Computed values

Sb2Se3 [Pnma, no. 62], +1.5% uniaxial strain along [010] by HSE06@PBE => calculated lowest direct band-gap energy E_dir 1.226 eV; vs experiment: unstrained Sb2Se3 (Pnma): smallest direct gap 1.22 eV
LiScO2 [P4_12_12, no. 92] by DFT-HSE06 => calculated lowest direct band-gap energy E_dir 5.919 eV